Computed values

According to LDA, a neutral Sr self-interstitial in SrCaTi₂N₄ (P4mm) (supercell of 32 atoms) (remark: doubtful) has a net spin moment of the cell of 0.000 μB.

At the HSE06 level, a film, in (110) orientation, of TaNbCrRu (~11 Å thick, outermost Cr replaced by Mn) shows a computed band gap of 0.00 eV.

At the HSE06 level, Ca incorporated on the Y sublattice (14-fold site) in Mg₃Y₄Ir (P4/mmm) (substituted fraction x = 1/16) shows a substitution energy of 0.26 eV.

At the LDA level, a neutral Ga vacancy defect in HgGaAlS₃Se (P1) (supercell of 35 atoms) shows a net spin moment of the cell of 1 μB and a largest spin moment on one atom of 0.532 μB.

At the MACE-MPA-0 (machine-learned potential) level, La₇Ac (Fm3̄m) shows a bulk modulus of 23 GPa.

According to PBEsol, Sr₉Sn₃O₂ (P3̄m1) has a shear modulus (Hill average) of 30.69 GPa, a Young's modulus (Hill average) of 72.62 GPa, an elastic constant C11 of 81.47 GPa, an elastic constant C12 of 17.89 GPa and an elastic constant C13 of 15.52 GPa.

According to PET-OMat-S (machine-learned potential), MgScHfFe (P4mm) (remark: without LO-TO splitting) has a top optical phonon of 231 cm⁻¹.

At the PBEsol+SOC level, Fe incorporated on the Ni sublattice (site 2 of 2) in alpha-NiMoO₄ (C2/m) (substituted fraction x = 1/4) shows a net spin moment of the cell of 9.989 μB, a largest spin moment on one atom of 3.635 μB and a largest orbital moment on one atom, in size of 0.149 μB.

At the GW (G₀W₀@r2SCAN) level, Ba₅SrTa₂N₆ (Amm2) shows a computed band gap of 1.27 eV.

At the PBEsol level, Sc substituting for Cu in Ba2CuO3 (Immm) (1 in 5) (remark: doubtful: a missing or small moment may come from starting with too little spin, or none) shows a density of states within about 0.4 eV of the Fermi level of 0.160 states/eV per atom.

At the r2SCAN+rVV10 level, FeTa2S6 (C2/m) shows a mean spacing of the layers of 5.972 Å.

At the vdW-DF2 level, Mg2YPd4Al (R-3m) (remark: doubtful: it includes the strain energy of another functional's geometry) shows an energy of formation of -0.79 eV per atom.